Calculated properties

r2SCAN with HSE06's opening gives amorphous SiO2/largely crystalline HfO2 with an oxide layer of Ba (remark: a learned potential made the glass) a computed slab bandgap of 4.545 eV.